First-principles data

Compound & Symmetry & Method & Phonon free energy at 50 K [meV per atom] & Phonon free energy at 100 K [meV per atom] & Phonon free energy at 200 K [meV per atom] & Phonon free energy at 298 K [meV per atom] & Phonon free energy at 600 K [meV per atom] & Phonon free energy at 1000 K [meV per atom] \\
\hline
SrRuF6 & P-1 & r²SCAN & 51 & 49 & 35 & 12 & -96 & -296 \\
Li$_3$GdSb$_2$ & P$\bar{3}$m1 & r²SCAN & 37 & 33 & 14 & -14 & -144 & -373 \\